## As1 Pd1 Sr1 [P63/mmc], cell and coordinates from the r²SCAN meta-GGA
r²SCAN+SOC results
ρ₀λ product along a (constant mean free path approximation): 11.8 ×10⁻¹⁶ Ω m²
c-axis ρ₀λ figure of merit in the constant-mean-free-path approximation: 105 ×10⁻¹⁶ Ω m²
resistivity × mean free path (constant MFP, based on direction-averaged conductivity): 16.7 ×10⁻¹⁶ Ω m²

## diamond cubic Si [Fd-3m], Ge on Si's site next to a vacancy of Si, charge +1, spin 1/2, about Cs symmetry, nucleus: Si with 4 Si at 2.36 Å, 5.92 Å from the atom with the most spin, mean of 2 alike
DD-PBE0 on HSE06 geometries results
remark: sensitive to the k-mesh; the isotropic part lacks core polarization
isotropic ²⁹Si hyperfine parameter A_iso: -11.4 MHz
²⁹Si anisotropic hyperfine parameter b (with A∥ = a + 2b): -1.86 MHz

## Pt on Se's site in free-standing monolayer 2H-WSe2
rev-vdW-DF2 results
remark: such values missed their lab check
(0/-) acceptor level above the valence band: 1.71 eV
(0/-) acceptor level below the conduction band: -0.11 eV
charge-state transition energy E(0/-1) on the absolute vacuum scale: -3.61 eV

## β-Si3N4(0001) (6.0 NH2/nm², 6.0 NH/nm²), surface N atom (bonded to 2 H and Si, and to Hf of the adsorbate; donating an H bond to N; 0.2 Å above the adsorbate-free surface's top heavy atom) beside the adsorbed product of the step N-Hf(NMe2)3* + N2H4 → N-Hf(NMe2)2(NHNH2)* + HNMe2 (earlier: Hf(NMe2)4 binds at N-H and loses NMe2 as HNMe2), surface coverage 0.67 nm⁻²
r²SCAN on r²SCAN+rVV10 geometries results
remark: the product may have lower forms
Bader atomic charge q(N) in the electronic ground state: -1.67 e
Q_Bader of N (final state, incl. core-hole charge): -1.46 e

## amorphous In-Ga-Zn-O (In:Ga:Zn = 2:2:1), O atom (bonded to 1 In, 1 Ga and 1 Zn at 1.84 to 2.14 Å), quenched structure 2, no defects
r²SCAN with semicore states results
remark: such values missed their lab check; a learned potential made the glass
¹⁷O quadrupolar coupling constant C_Q: 4.65 MHz

## gas-phase dissociation Te(iPr)F⁺ → TeF⁺ + iPr
ωB97M-V//ωB97X-D3(BJ) results
remark: not checked against measurements
0 K dissociation energy: 3.11 eV

## gaseous ZrCl(NH2), name: amidochlorozirconium
ωB97M-V without VV10//ωB97X-D3(BJ) results
remark: not checked against measurements; a ground state's spin is unsure
isotropic static electronic polarizability: 14.7 Å^3

## amorphous In-Zn oxide (In:Zn = 1:3), Zn atom (neighbours O at 1.97, 1.97 and 2.07 Å; H at 1.61 Å; nearest metal Zn at 2.63 Å; 1.61 Å from the defect) at interstitial H (charge -1; as H on metal; nearest metals Zn at 1.6 Å, Zn at 1.7 Å, In at 2.7 Å, Zn at 2.7 Å and In at 2.8 Å)
r2SCAN results
remark: not checked against measurements; a learned potential made the glass; usually not the lowest form at this charge; without the cell's charged background, about 0.2 eV higher per unit of positive charge; with the core hole its sign may differ
initial-state Zn 1s core-level shift (CLS) from the mean Zn binding energy in the defect-free film: 0.67 eV
ΔEB(Zn 1s, initial state) with respect to the same site in the defect-free cell: 0.08 eV

## the reaction CH3NC(CH2)NCH3* → CH3NC(CH2)NCH2* + H* on Ru(10-11)
harmonic transition-state theory on optB88-vdW//rev-vdW-DF2 results
remark: the same calculation in rev-vdW-DF2 missed its lab check on barriers
log10(k1/s⁻¹), forward step, T = 200 °C: 6.7
log10(k1/s⁻¹), forward step, T = 300 °C: 7.8
log10(k1/s⁻¹), forward step, T = 400 °C: 8.6
log10 of the backward rate constant in site⁻¹ s⁻¹ at 300 °C and unit coverages: 5.5

## gas-phase ion-pair formation e⁻ + TiCpBr2 → TiCpBr⁺ + Br⁻ + e⁻
B2GP-PLYP-D3(BJ)//ωB97X-D3(BJ) results
remark: not checked against measurements
Eth (thermochemical, 0 K): 7.36 eV

## ReBe2 [P63/mmc], (0001) top surface, current along [11-20], single crystal with fully diffuse surfaces
r²SCAN + a Boltzmann size-effect model results
remark: not checked against measurements; its bulk resistivity comes from a calculation that missed its lab check
ρ_film (5 nm, 295 K): 25.7 μΩ cm
ρ_film (10 nm, 295 K): 21.6 μΩ cm
ρ_film (20 nm, 295 K): 19.4 μΩ cm

## free pair of neutral nitrogen and magnesium atoms, lowest electronic state found, relative to the separated-atom limit
scalar-relativistic PBE0 results
remark: not checked against measurements
interaction energy at a separation of 0.07 Å: 10906.5 eV
interaction energy at a separation of 0.1 Å: 6478.7 eV
interaction energy at a separation of 0.125 Å: 4547.1 eV
interaction energy at a separation of 0.15 Å: 3353.3 eV
interaction energy at a separation of 0.2 Å: 2032.8 eV
interaction energy at a separation of 0.25 Å: 1339.9 eV

## amorphous WO3 surface bearing 4.1 OH groups per square nanometer, a model of the native oxide on W metal, reaction O-H* + MoO2Br2 → O-MoO2Br* + HBr, 1.46 nm² surface unit cell
HSE06-D3(BJ)//r²SCAN+rVV10 results
remark: not checked against measurements; one patch of a glass that a learned potential made
ΔE, separated reactants → adsorbed products: -0.46 eV
ΔE_rxn (separated reactants → separated products): -0.18 eV
E_des of the gaseous product: 0.28 eV

## appearance of O⁺ from gaseous MoO2I under electron impact (co-products: MoOI + 2 e⁻)
B2GP-PLYP-D3(BJ)//ωB97X-D3(BJ) results
remark: not checked against measurements
Eth (thermochemical, 0 K): 20.17 eV

## Ga-Zn-O in the amorphous phase (Ga:Zn at. ratio 1:2), Zn atom (bonded to 4 O; 3.17 Å from the defect) at interstitial H (charge -1; as a hydroxyl; nearest metals Ga at 2.3 Å, Zn at 2.3 Å, Zn at 2.4 Å, Zn at 2.6 Å and Zn at 2.7 Å)
r2SCAN results
remark: such values missed their lab check; a learned potential made the glass; metals trap two of the electrons, and in HSE06 such forms are almost never as stable as charge +1; includes a lasting rearrangement of the glass; the sign means little, as η is near 1
C_Q (e²qQ/h) of ⁶⁷Zn: 17.3 MHz
electric field gradient asymmetry parameter: 0.94

## clean Si0.5Ge0.5(100)-p(2×2) surface with buckled dimers, recoil ejection of Si from the surface, Si sitting 0.88 Å below the top atom, 3-fold coordinated to substrate Ge, kicked straight out along the normal, lateral cell area 1.22 nm², 0 K
RPBE on r²SCAN geometries results
remark: not checked against measurements
ΔE for removal of neutral Si to infinity (all atoms frozen): 5.18 eV